Calculated properties

At the DFT-r2SCAN level, hexagonal calcium niobium sulfide CaNb3S6 (space group P6322, no. 182) shows a mean Bader basin volume (Ca) of 14.1 Å³, a mean Bader basin volume (Nb) of 13.1 Å³ and a mean Bader basin volume (S) of 26.0 Å³.
According to DFT-r2SCAN, orthorhombic intermetallic FeNi2Pt6 (space group Fmmm, no. 69) has a mean Bader charge (Fe) of 0.98 e, a mean Bader charge (Ni) of 0.43 e and a mean Bader charge (Pt) of -0.31 e.
According to DFT-r2SCAN, Zr4IrZn3 (space group Pmmm) has a volume of 18.2 Å³ per atom.
According to r2SCAN+U+rVV10, rhombohedral magnesium vanadium bromide Mg3VBr8 (space group R-3m, no. 166) has a hole mass (in the ab plane) of 10 m_e and a hole mass (along c) of 17 m_e.
According to DFT-r2SCAN, monoclinic scandium hafnium titanium arsenide Sc2HfTiAs4 (space group P2/m, no. 10) has a log moment slope with log volume of 4.81 and a hydrostatic bulk modulus of 101 GPa.
At the DFT-r2SCAN level, rhombohedral intermetallic La2NiIr3 (space group R-3m, no. 166) shows an interband ε2 (0.5 eV) of 71, an interband ε2 (0.75 eV) of 55, an interband ε2 (1 eV) of 47, an interband ε2 (1.25 eV) of 49, an interband ε2 (1.5 eV) of 49 and an interband ε2 (2 eV) of 21.
At the r2SCAN+rVV10 level, rhombohedral potassium holmium uranium sulfide K3Ho3US8 (space group R-3m, no. 166) shows an electron density of states mass of 8.5 m_e, an effective density of conduction states at 300 K of 6.2e+20 per cm³, a distance to the next conduction band of its spin of 0.12 eV, a hole mass of 22 m_e, a hole density of states mass of 11 m_e and an effective density of valence states at 300 K of 8.7e+20 per cm³.
At the r2SCAN+rVV10 level, monoclinic potassium yttrium uranium sulfide K2YUS4 (space group P2/m, no. 10) shows a mean Bader basin volume (K) of 20.7 Å³, a mean Bader basin volume (Y) of 14.8 Å³, a mean Bader basin volume (U) of 21.4 Å³ and a mean Bader basin volume (S) of 32.8 Å³.
At the DFT-r2SCAN level, triclinic Li3BP2O8 (space group P-1, no. 2) shows an electron density of states mass of 0.62 m_e, an effective density of conduction states at 300 K of 1.2e+19 per cm³, a distance to the next conduction band of 1.74 eV, a hole mass of 8.9 m_e, a hole density of states mass of 9.2 m_e and an effective density of valence states at 300 K of 6.9e+20 per cm³.
At the DFT-r2SCAN level, Sc3CoNi2 (space group P4/mmm) shows a log moment slope with log volume of 2.06 and a hydrostatic bulk modulus of 110 GPa.
At the r2SCAN+rVV10 level, K4Ac3NpTe8 (space group R-3m) shows a sizes of spin moments (with spin-orbit coupling, Np) of 3.75 μB and a net spin moment (with spin-orbit coupling) of 3.88 μB per formula unit.
At the r2SCAN+U level, BaInMoF6 (space group P-3) shows a quadrupole coupling size (Mo) of 1.54 MHz and a highest NQR line (Mo) of 0.462 MHz.
At the DFT-r2SCAN level, Sr2PtIrO6 (space group C2/m) shows a bulk over shear modulus of 2.93, a longitudinal sound speed of 4.88 km/s, a transverse sound speed of 2.36 km/s, a mean sound speed of 2.66 km/s, a Debye temperature of 331 K and a minimum lattice thermal conductivity of 0.94 W/(m K).
According to r2SCAN+rVV10, monoclinic yttrium scandium antimonide Y2ScSb3 (space group C2/m, no. 12) has a states at the Fermi level of 0.12 per eV per atom.
According to DFT-r2SCAN, tetragonal SrLa(AsO4)2 (space group I-4, no. 82) has a magnetisation of 0.071 T and a spin polarisation at Fermi level of -100 %.
According to DFT-r2SCAN, triclinic Y3(BO3)S3 (space group P-1, no. 2) has a gap slope with pressure of -21.5 meV/GPa, a theoretical gap slope with log volume of 2.16 eV, a theoretical least direct gap slope with log volume of 2.06 eV and a hydrostatic bulk modulus of 101 GPa.